Within PBE, ScAlO3 (space group R-3) is found to have a total magnetic moment per atom of 0.00 μB/atom. Within r2SCAN, AgF3 (space group R-3c) is found to have a volume of 15.2 Å3/atom. Within r2SCAN+rVV10, AcMg<sub>2</sub>InSe<sub>5</sub> (space group Cmc2<sub>1</sub>) is found to have a ρ<sub>calc</sub> of 5.91 g/cm³ and a cohesive energy per atom of 4.11 eV atom⁻¹. Within PBE, NaIn2CrF6 (space group Fm-3m) is found to have a ρ<sub>calc</sub> of 4.42 g/cm³, an energy relative to the most stable decomposition products of -2 meV atom⁻¹ and a cohesive energy per atom of 3.99 eV atom⁻¹.